Calculated properties

| crystal | space group | theory | result |
|---|---|---|---|
| Y2Mn2Ga | Cmmm | r2SCAN+rVV10 | N(E) within ~0.2 eV of EF 0.815 states/eV per atom |
| Mg3ScGaO6 | R3m | MACE-MPA-0 (machine-learned potential) | bulk modulus B 141 GPa |